formula & case & theory & effective CN of N & average bond distance of N to its bonded neighbors [Å] \\
\hline
B3-type AlN with cation-site occupancies of 12.5% Zn and 12.5% Ge & cell and ions relaxed to zero stress, single Al$_{36}$Zn$_6$Ge$_6$N$_{48}$ SQS cell & r2SCAN+rVV10 & 3.9 & 1.896 \\
cubic rocksalt (B1) AlN with beryllium and titanium substituting 8.33% and 8.33% of the cations, respectively & cell and ions relaxed to zero stress, single Al$_{40}$Be$_4$Ti$_4$N$_{48}$ SQS cell & r2SCAN+rVV10 & 5.7 & 2.006 \\
layered hexagonal AlN alloyed with Sr and Hf (12.5% and 12.5% of the cation sublattice, respectively), flat layers imposed & cell and ions relaxed to zero stress, single Al$_{36}$Sr$_6$Hf$_6$N$_{48}$ SQS cell & r2SCAN+rVV10 & 4.0 & 1.994 \\
layered hexagonal (held flat) AlN with Mg on 12.5% of the cation sites and Hf on 12.5% of the cation sites, with the dopants confined to every second basal plane & stress-free, Al36Mg6Hf6N48 cell & r2SCAN+rVV10 & 4.6 & 1.992 \\
layered hexagonal AlN alloyed with Ca and Ti (16.7% and 16.7% of the cation sublattice, respectively), flat layers imposed & wz (0001) in-plane lattice, ε$_∥$ = +3%, 1 SQS, Al$_{32}$Ca$_8$Ti$_8$N$_{48}$ & r2SCAN+rVV10 & 3.8 & 1.945 \\
cubic rocksalt (B1) GaN with beryllium and germanium substituting 16.7% and 16.7% of the cations, respectively & cell and ions relaxed to zero stress, single Ga$_{32}$Be$_8$Ge$_8$N$_{48}$ SQS cell & r2SCAN+rVV10 & 4.6 & 1.992 \\
B3-type AlN with cation-site occupancies of 25% Mg and 8.33% W & cell and ions relaxed to zero stress, single Al$_{32}$Mg$_{12}$W$_4$N$_{48}$ SQS cell & r2SCAN+rVV10 & 3.7 & 1.919 \\